Compound	Symmetry	System	Method	Bulk modulus [GPa]
Ba$_3$Hf$_2$O$_7$	I4/mmm	-	DFT-r2SCAN	135
Pr2Pt2In	P4/mbm	-	DFT-PBEsol	98
CaMg$_4$O$_2$(AsO$_4$)$_2$	P-1	spin polarisation off	r2SCAN+U	62
AgGaSiO4	R3c	-	DFT-r2SCAN	53